The reaction H2O(g) → OH* + H* (dissociative adsorption; OH goes to the In rest atom and H to the In adatom) at an adatom and the nearest rest atom (bare In and bare In) on clean InN(0001)-(2×2) with In adatoms (A = 1.30 nm² per surface cell) was studied in r²SCAN+rVV10, where its O-In bond length of the newly formed bond in the product equals 2.15 Å and its H-In bond length of the newly formed bond in the product equals 2.07 Å.